Calculated properties

Ia-3 Sc<sub>2</sub>O<sub>3</sub>(110)/F-43m BeS(110) interface by r²SCAN+rVV10 with HSE06 band edges -> VBO (film − the substrate) -2.09 eV, CBO (film − the substrate) -0.48 eV
I-42d ZnGeP2(100) on F-43m GaP(100), fit 2 by HSE (remark: not checked against measurements) -> VBO (film − the substrate) 0.08 eV, CBO (film − the substrate) -0.27 eV
Pnma SrGd2O4(001) on P-4m2 AlInAs2(100) [zincblende (110)] by r²SCAN+rVV10 with HSE06 band edges (remark: 4f levels left out) -> VBO (film − the substrate) -2.23 eV, CBO (film − the substrate) 1.46 eV
Pnnm RuSb<sub>2</sub>(010)/P-3m1 BaMg<sub>2</sub>As<sub>2</sub>(10-11) interface by r²SCAN+rVV10 with HSE06 band edges -> VBO (film − the substrate) 0.25 eV, CBO (film − the substrate) -0.81 eV
I-42d MgGeAs2(101) on I-42d MgGeP2(101), fit 2 by r²SCAN+rVV10 with dielectric-dependent hybrid r²SCAN band edges (remark: this method missed its lab check) -> VBO (film − the substrate) 0.56 eV, CBO (film − the substrate) -0.02 eV
R-3m GeSb<sub>2</sub>Te<sub>4</sub>(0001)/I4<sub>1</sub>/a CaMoO<sub>4</sub>(001) interface by r²SCAN+rVV10 with HSE06 band edges -> VBO (film − the substrate) 3.56 eV
Pnma LaYO<sub>3</sub>(100)/P31c Ge<sub>3</sub>N<sub>4</sub>(10-10) interface by r²SCAN+rVV10 with HSE06 band edges -> VBO (film − the substrate) -1.27 eV, CBO (film − the substrate) 1.26 eV
P4/nmm SmSF(001)/I4/mmm Ca<sub>4</sub>Sb<sub>2</sub>O(001) interface by r²SCAN+rVV10 with HSE06 band edges (remark: 4f levels left out) -> VBO (film − the substrate) -2.34 eV, CBO (film − the substrate) -1.67 eV
I-42d ZnSnP2(110) on I-42d CuInS2(110) by r²SCAN+rVV10 with dielectric-dependent hybrid r²SCAN band edges (remark: not checked against measurements) -> VBO (film − the substrate) 0.11 eV, CBO (film − the substrate) 0.73 eV
F-43m YPtSb(100)/Pm-3m Mg<sub>3</sub>NF<sub>3</sub>(100) interface by r²SCAN+rVV10 with HSE06 band edges -> VBO (film − the substrate) 3.22 eV, CBO (film − the substrate) -1.62 eV
P4/nmm LaCuOS(102)/F-43m CdTe(110) interface by r²SCAN+rVV10 with HSE06 band edges -> VBO (film − the substrate) 0.39 eV, CBO (film − the substrate) 1.95 eV
Pmc2<sub>1</sub> AlInN<sub>2</sub>(010) [wurtzite (10-10)]/Cmcm MgTi<sub>2</sub>O<sub>5</sub>(110) interface by r²SCAN+rVV10 with HSE06 band edges -> VBO (film − the substrate) 1.55 eV, CBO (film − the substrate) -0.38 eV
F-43m GaP(110)/P-4m2 AlInP<sub>2</sub>(100) [zincblende (110)] interface by HSE (remark: not checked against measurements) -> VBO (film − the substrate) 0.07 eV, CBO (film − the substrate) 0.10 eV
F-43m InAs(110)/F-43m GaSb(110) interface by r²SCAN+rVV10 -> VBO (film − the substrate) -0.59 eV [expt.: the interface of GaSb with InAs: valence band offset 0.51 eV (in size)]
Fm-3m Ar(100)/I4/mmm Sr<sub>3</sub>Ti<sub>2</sub>O<sub>7</sub>(001) interface by r²SCAN+rVV10 with HSE06 band edges -> VBO (film − the substrate) -6.31 eV, CBO (film − the substrate) 0.65 eV
F-43m AlP(110)/I-42d CuAlSe<sub>2</sub>(110) interface, fit 2 by r²SCAN+rVV10 (remark: this method missed its lab check) -> VBO (film − the substrate) -0.68 eV, CBO (film − the substrate) -0.32 eV